Simulation summary

tetragonal (P4mm) PbTiO$_3$(001) sandwiched between RuO$_2$-terminated SrRuO$_3$(001) electrodes under short-circuit conditions, 17 cation planes thick, ending in PbO, cubic perovskite SrRuO3 strained to fit the film, abrupt single-domain model, with Ca in place of all the outermost cations at its top interface, polarized away from the top interface, at the interface that the polarization points away from by r2SCAN+rVV10 (remark: not checked against measurements) -> areal density of contacts from the film's O to the electrode's Ru 6.6 per nm², shortest length of contacts from the film's O to the electrode's Ru 1.89 Å, mean length of contacts from the film's O to the electrode's Ru 1.89 Å, areal density of contacts from the film's Ca to the electrode's Ru 26.6 per nm², shortest length of contacts from the film's Ca to the electrode's Ru 3.54 Å, mean length of contacts from the film's Ca to the electrode's Ru 3.54 Å